| formula | space group | functional | remark | enthalpy of mixing ΔH_mix from the P4/nmm end members AcSBr and AcSeBr [meV per atom] |
|---|---|---|---|---|
| Ac2SeSBr2 | P-4m2 | r2SCAN-L | doubtful: it includes the strain energy of another functional's geometry | 11.21 |